Simulation summary

According to Meep, on r²SCAN, Ta$_2$NbN$_3$ (P$\bar{6}$2m) has a contrast of the reticle's dense line/space pattern of 98.6 % and a mask-induced best-focus difference between two pitches of 6.4 nm.
At the Meep, on r²SCAN level, W$_2$Mn$_3$Si (P6$_3$/mmc) shows a contrast of the reticle's dense line/space pattern of 92.3 % and a mask-induced best-focus difference between two pitches of 9.0 nm.
According to Meep, on r²SCAN, WReB$_4$ (P$\bar{6}$m2) has a contrast of the reticle's dense line/space pattern of 96.0 % and a mask-induced best-focus difference between two pitches of 5.5 nm.
At the Meep, on r²SCAN level, LaIr$_2$B$_2$ (Fddd) shows a contrast of the reticle's dense line/space pattern of 97.7 % and a mask-induced best-focus difference between two pitches of 5.6 nm.
According to Meep, on r²SCAN+rVV10, Nb$_5$SiSb$_2$ (Pnma) has a contrast of the reticle's dense line/space pattern of 94.5 % and a mask-induced best-focus difference between two pitches of 5.6 nm.
At the Meep, on r²SCAN level, Hf3Bi (I-4) shows a contrast of the reticle's dense line/space pattern of 93.7 % and a mask-induced best-focus difference between two pitches of 6.4 nm.
At the Meep, on r²SCAN level, Rh4AgIn5 (R-3m) shows a contrast of the reticle's dense line/space pattern of 96.3 % and a mask-induced best-focus difference between two pitches of 6.0 nm.
According to Meep, on r²SCAN, LaAsO (Cmcm) has a contrast of the reticle's dense line/space pattern of 96.8 % and a mask-induced best-focus difference between two pitches of 5.9 nm.
According to Meep, on r²SCAN, ordered MnGe$_{0.25}$Si$_{0.75}$ (Pm) has a contrast of the reticle's dense line/space pattern of 92.9 % and a mask-induced best-focus difference between two pitches of 7.4 nm.
According to Meep, on r²SCAN+rVV10, RhPdIn$_2$ (P4/mmm) has a contrast of the reticle's dense line/space pattern of 96.7 % and a mask-induced best-focus difference between two pitches of 5.8 nm.
According to Meep, on r²SCAN, BaIr$_2$P$_2$ (I4/mmm) has a contrast of the reticle's dense line/space pattern of 97.3 % and a mask-induced best-focus difference between two pitches of 5.6 nm.
At the Meep, on r²SCAN level, Sc$_2$HfAu$_3$ (P2$_1$/m) shows a contrast of the reticle's dense line/space pattern of 97.2 % and a mask-induced best-focus difference between two pitches of 5.7 nm.
At the Meep, on r²SCAN level, BiGaO4 (Cmmm) shows a contrast of the reticle's dense line/space pattern of 99.9 % and a mask-induced best-focus difference between two pitches of 16.5 nm.
At the Meep, on r²SCAN level, SrOs$_4$B$_4$ (P4$_2$/n) shows a contrast of the reticle's dense line/space pattern of 95.5 % and a mask-induced best-focus difference between two pitches of 6.7 nm.
According to Meep, on r²SCAN, ReOsB$_4$ (Pmma) has a contrast of the reticle's dense line/space pattern of 95.9 % and a mask-induced best-focus difference between two pitches of 4.8 nm.
At the Meep, on r²SCAN level, Ti$_2$ReB$_2$ (P4/mbm) shows a contrast of the reticle's dense line/space pattern of 94.3 % and a mask-induced best-focus difference between two pitches of 6.1 nm.
According to Meep, on r²SCAN, TaWB$_2$ (I4$_1$md) has a contrast of the reticle's dense line/space pattern of 95.0 % and a mask-induced best-focus difference between two pitches of 5.7 nm.
According to Meep, on r²SCAN, PaAu$_2$Sn (I4/mmm) has a contrast of the reticle's dense line/space pattern of 94.2 % and a mask-induced best-focus difference between two pitches of 7.4 nm.
According to Meep, on r²SCAN, Ti$_2$TaB$_4$ (Imm2) has a contrast of the reticle's dense line/space pattern of 97.0 % and a mask-induced best-focus difference between two pitches of 5.8 nm.
At the Meep, on r²SCAN level, La$_6$BiSe$_7$ (R3) shows a contrast of the reticle's dense line/space pattern of 94.4 % and a mask-induced best-focus difference between two pitches of 7.6 nm.
According to Meep, on r²SCAN+rVV10, Hg2ZnIn6P5S4 (I-4m2) has a contrast of the reticle's dense line/space pattern of 94.3 % and a mask-induced best-focus difference between two pitches of 7.5 nm.
According to Meep, on r²SCAN, Sc$_2$WC$_3$ (P3$_1$12) has a contrast of the reticle's dense line/space pattern of 95.4 % and a mask-induced best-focus difference between two pitches of 6.7 nm.
According to Meep, on r²SCAN, MnIrAl$_4$ (Pmmm) has a contrast of the reticle's dense line/space pattern of 92.3 % and a mask-induced best-focus difference between two pitches of 8.0 nm.
According to Meep, on r²SCAN, Y$_8$Ir$_{13}$Cu$_3$ (R$\bar{3}$m) has a contrast of the reticle's dense line/space pattern of 94.8 % and a mask-induced best-focus difference between two pitches of 7.0 nm.
According to Meep, on r²SCAN, CaRe4Si2 (P42/mnm) has a contrast of the reticle's dense line/space pattern of 94.8 % and a mask-induced best-focus difference between two pitches of 6.7 nm.
At the Meep, on r²SCAN+rVV10 level, Al$_5$Se$_8$ (R$\bar{3}$m) shows a contrast of the reticle's dense line/space pattern of 97.6 % and a mask-induced best-focus difference between two pitches of 5.4 nm.
At the Meep, on r²SCAN level, W$_2$FeB$_2$ (P4/mbm) shows a contrast of the reticle's dense line/space pattern of 95.2 % and a mask-induced best-focus difference between two pitches of 6.2 nm.
At the Meep, on r²SCAN level, Nb$_5$AlSn$_2$ (I4/mcm) shows a contrast of the reticle's dense line/space pattern of 96.4 % and a mask-induced best-focus difference between two pitches of 5.9 nm.
At the Meep, on r²SCAN level, ThIr$_3$B$_2$ (P6/mmm) shows a contrast of the reticle's dense line/space pattern of 97.8 % and a mask-induced best-focus difference between two pitches of 5.7 nm.
At the Meep, on r²SCAN level, BaThIr2Si6 (P4mm) shows a contrast of the reticle's dense line/space pattern of 93.6 % and a mask-induced best-focus difference between two pitches of 7.6 nm.
According to Meep, on r²SCAN, Y2Ir3Ge5 (Ibam) has a contrast of the reticle's dense line/space pattern of 95.9 % and a mask-induced best-focus difference between two pitches of 5.5 nm.
According to Meep, on r²SCAN, Mn$_2$IrBe$_3$ (P6$_3$/mmc) has a contrast of the reticle's dense line/space pattern of 93.1 % and a mask-induced best-focus difference between two pitches of 12.6 nm.